First-principles data

* P substituting for Ni at the coincidence interface of NiAl(110) with O-terminated α-quartz SiO2(0001), one solute atom per 1.74 nm², matched at 15:8 surface cells, rotated by 30°, SiO2 strained by 2.9% and 0.8%: DFT-r2SCAN (remark: not checked against measurements; an idealized interface, with no sites tried inside the SiO2; the partner has distorted) ΔE_seg for the lowest-energy segregation site, bulk NiAl substitutional reference (negative = attractive) -3.87 eV
* N2H4/C54-TiSi2(001), clean surface, non-dissociative adsorption, θ = 0.64 nm⁻²: rev-vdW-DF2 (remark: the thin slab distorts; the surface is metastable, as it has a lower form) d_min(N_ads-Ti_surf) 2.23 angstrom
* titanium–krypton neutral-atom pair in isolation, vs. Ecm, classical scattering on the repulsive part of V(r), lowest state found: scalar-relativistic CCSD(T) (remark: not checked against measurements) momentum-transfer cross section at 100 eV 4.24 Å², momentum-transfer cross section at 300 eV 2.50 Å², momentum-transfer cross section at 1000 eV 1.25 Å²
* O vacancy near the amorphous Al2O3/β-Ga2O3(-201) interface, 4.4 Å from interface 2 in a-Al2O3, coordinated by 3 Al: DFT-HSE06 (remark: one site in one model; a nearby site is lower; a lower state of another sort isn't counted; a lower structure may be missing; this method missed its lab check) vertical level above valence band of β-Ga2O3 (charge +1 to +2) 2.41 eV, E_rel (q: +1 → +2, after the vertical transition) 1.64 eV, ΔQ = (Σ mi ΔR_i²)^½ between charge states +2 and +1 2.6 amu^½ Å
* AlN (wurtzite), B content 8.33% of cation sites, (0001) film biaxially strained by +2%, one Al44B4N48 SQS, P reversal in 48 f.u., lowest path found, path unconstrained: DFT-r2SCAN (remark: not checked against measurements) barrier height for polarization switching 74.9 meV per formula unit
* gaseous PbMe, name: methyllead: ωB97M-V without VV10//ωB97X-D3(BJ) permanent dipole moment (PDM) 0.27 D
* wurtzite ZnO with Sc on 4.17% of the cation sites and compensating vacancies on 2.08% of the cation sites, stress-free, one quasi-random Zn45Sc2O48 cell, single domain: r2SCAN+rVV10 (remark: this method missed its lab check) 31 component of the piezoelectric strain tensor d -9.3 pm/V, 15 component of the piezoelectric strain tensor d -13.6 pm/V
* amorphous GaZnO_x (Ga/Zn = 1/1), Zn atom (with a share of the trapped electrons; neighbours O at 1.99 and 2.01 Å; nearest metal Ga at 2.41 Å; 2.21 Å from the defect) at an O vacancy holding one H (charge -1; as H on metal; the missing O was bonded to 2 Ga and 2 Zn; nearest metals Zn at 1.9 Å, Ga at 2.1 Å, Ga at 2.1 Å, Zn at 2.2 Å and Zn at 3.2 Å): LAK ΔSCF on r2SCAN geometries (remark: not checked against measurements; a learned potential made the glass; metals trap two of the electrons, and in HSE06 such forms are almost never as stable as charge +1; without the cell's charged background, about 0.2 eV higher per unit of positive charge) zinc 2p core-level binding energy minus its mean value in the film without defects 0.24 eV
* 4H-SiC in P63mc, Y on C's site, 4H polytype, quasi-cubic (k) C site, charge +2, 1 unpaired electron, Y relaxed off the site, no free-carrier scattering, 1e20 defects/cm³: PBEsol (partly with r2SCAN force constants) + T-matrix and Boltzmann transport (remark: the same calculation in r2SCAN missed its lab check on dopants that give free carriers; leaves out scattering by the defect's spin or reorientation; from a small supercell, whose images affect the defect strongly) average mass-only phonon-defect scattering rate at 2 THz 0.76 ns⁻¹, average mass-only phonon-defect scattering rate at 3 THz 5.4 ns⁻¹, average mass-only phonon-defect scattering rate at 4 THz 32 ns⁻¹, average mass-only phonon-defect scattering rate at 6 THz 310 ns⁻¹, average mass-only phonon-defect scattering rate at 8 THz 79 ns⁻¹, average mass-only phonon-defect scattering rate at 12 THz 71 ns⁻¹
* wurtzite AlN with Be on 6.25% of the cation sites and compensating vacancies on 2.08% of the N sites, stress-free, one quasi-random Al45Be3N47 cell: DFT-r2SCAN (remark: not checked against measurements) lattice constant a 3.104 angstrom, lattice constant c 4.957 angstrom
* clean Si(001)-(2×1) surface, reaction Si2H6(g) → Si2H5* + H* (dissociative adsorption; Si2H5 goes to the P atom and H to the Si atom) at the two atoms of one dimer (bare Si and bare P), 2.36 nm² slab cell: transition-state theory on HSE06-D3(BJ)//r2SCAN+rVV10 (remark: r2SCAN+rVV10 missed its lab check on barriers; its electronic state is in doubt) log10[k(800 °C)/s⁻¹], starting from the adsorbed state 9.1, log10[k(1000 °C)/s⁻¹], starting from the adsorbed state 9.5
* t-ZrO2 (P42/nmc) with 6.25% N on the anion sites and 3.12% compensating O vacancies (per O site), no applied stress or strain, modeled with a Zr32O58N4 cell: r2SCAN+rVV10 Zr effective coordination number 6.8, d_mean(Zr), bond length 2.165 angstrom, O effective coordination number 3.5, d_mean(O), bond length 2.164 angstrom, N effective coordination number 3.9, d_mean(N), bond length 2.174 angstrom
* the reaction CCOH* → CCO* + H* on Ru(10-15): harmonic transition-state theory on r2SCAN+rVV10//rev-vdW-DF2 (remark: the same calculation in rev-vdW-DF2 missed its lab check on barriers) decadic logarithm of the forward rate coefficient in s⁻¹ at 200 °C 2.2, decadic logarithm of the forward rate coefficient in s⁻¹ at 300 °C 4.1, decadic logarithm of the forward rate coefficient in s⁻¹ at 400 °C 5.4, log10 of the reverse reaction rate per site in s⁻¹ at unit coverages and 300 °C -1.1
* H in place of one Al atom in the top plane of the Al-terminated θ-CuAl2(001) surface, H sits at the side of the vacancy, whose formation is included: r2SCAN+rVV10 on rescaled rev-vdW-DF2 geometries (remark: the same calculation in rev-vdW-DF2 missed its lab check on pure metals; metastable, as the impurity lies lower away from the site) substitution energy (H taken from gaseous ½ H2, Al returned to solid Al) 0.39 eV, energy of segregation from the corresponding site 4.7 Å deep to this site (negative if favorable) -1.04 eV
* freestanding (101)-oriented HfO2 thin film 8 cation layers thick, cut from the ferroelectric orthorhombic Pca2_1 phase, polar c axis, 1 O replaced by N on the positive surface and 1 by F on the negative surface per 36 Å² cell: r2SCAN+rVV10 (remark: not checked against measurements) average cation Bader charge in cation layer 7 (counted from the positive polar surface) 2.66 e, average cation Bader charge in cation layer 8 (counted from the positive polar surface) 2.62 e
* clean RuAl(110), surface Ru atom (bonded to 6 Al and 4 Ru, and to Br of the adsorbate; 0.1 Å above the adsorbate-free surface's top heavy atom; one of 5 alike) beside reacted TiBr4 (split into Br3Ti (on Al and Ru) and Br (on Ru)), surface concentration Γ = 1.00 nm⁻²: RPBE ΔSCF on r2SCAN+rVV10 geometries (remark: its lab check passed, but had no case like this; other products may be lower) XPS chemical shift of Ru 3d5/2 from the substrate component 0.03 eV